Simulation summary

r2SCAN + transition-state theory with r2SCAN vibrations run on Rh2Si (Pnma), stoichiometric compound (remark: this method missed its lab check on diffusion in compounds; a lower path may exist) finished: Arrhenius activation energy at 300 °C of the net-transport (not tracer) diffusivity of Rh (along c) = 2.95 eV, log10 of the net-transport (not tracer) diffusivity of Rh in cm²/s at 100 °C (along c) = -40.3, log10 of the net-transport (not tracer) diffusivity of Rh in cm²/s at 300 °C (along c) = -26.4, log10 of the net-transport (not tracer) diffusivity of Rh in cm²/s at 400 °C (along c) = -22.5, prefactor of the net-transport (not tracer) diffusivity of Rh (along c) = 0.3 cm²/s, activation volume of the net-transport (not tracer) diffusivity of Rh (along c) = 0.85 atomic volumes